First-principles data

Within ωB97M-V//r2SCAN+rVV10, the reaction O-H* + SiH3(NMe2) → O-SiH3* + HNMe2 (first ligand exchange) on amorphous SiO2 surface with an OH density of 4.1 nm⁻² (slab model with a 1.45 nm² lateral cell) (remark: r2SCAN+rVV10 missed its lab check on barriers; a lower path may exist; one patch of a glass that a learned potential made) is found to have an energy barrier measured from the adsorbed state of 0.16 eV, a TS energy vs. separated reactants of -0.63 eV, a reverse activation energy from the adsorbed products of 0.63 eV and an overall activation energy, largest rise from any state to a later one, with desorption included of 0.66 eV.